DFT results

[r2SCAN] amorphous InGaZnO4, In atom (bonded to 5 O; 3.35 Å from the defect) at an O vacancy holding one H (charge +1; as H on metal; the missing O was bonded to 1 Ga and 3 Zn; nearest metals Zn at 1.8 Å, Zn at 1.9 Å, Zn at 2.6 Å, Ga at 3.0 Å and In at 3.4 Å) (remark: such values missed their lab check, which had only other elements; a learned potential made the glass; the sign means little, as η is near 1): ¹¹⁵In NMR quadrupolar coupling parameter C_Q = -93 MHz, asymmetry parameter of the nuclear quadrupole interaction = 0.99